Within PBEsol + Kubo-Greenwood, randomly distributed substitutional S on C sites in hexagonal WC (P-6m2) (concentration 6% on the carbon sublattice, 2.9 per 100 sites overall, frozen ions, orientationally averaged) (remark: not checked against measurements; over 15% unsure, as the sampled cells differ; the extrapolation to zero broadening is over 20% unsure; the cells have too few levels near the Fermi level for a sure extrapolation) is found to have a ρ_res of 33.9 μΩ cm and a concentration-normalised residual resistivity of the defects of 12 μΩ cm per % of sites.
the second intermediate in the aqueous cleavage of the Si-O bond of Si(OSi(OH)3)2F-OSi(OH)3 (a cluster model of SiO2) by water (3 further explicit waters, in pure water, associative path; at this point: adduct) was studied in B3LYP-D4/C-PCM, where its Si–O distance to the leaving group equals 1.670 Å.
Within rev-vdW-DF2, CHCC adsorbed on Si-terminated C49-TiSi2(021) (axes a < c < b) is found to have a net charge of the adsorbed species by Bader analysis of -1.93 e, a ΔΦ (after minus before adsorption) at one adsorbate per 1.36 nm² of -0.21 eV and an upper end of the adsorbate's harmonic vibrational spectrum of 3040 1/cm.
Within r2SCAN+rVV10, the clean TiN(100) surface after uptake of 5.6 H atoms/nm² (in-plane supercell area: 0.71 nm2) (remark: a rebuilt layer, which a real surface needn't reach; from a provisional projection) is found to have an initial-state average ICOHP of the back bonds to Ti left unbroken, for surface N that gains 2 added H neighbours of -3.41 eV and a post-modification mean ICOHP of surviving back bonds to Ti at surface N bonded to 2 added H of -3.10 eV.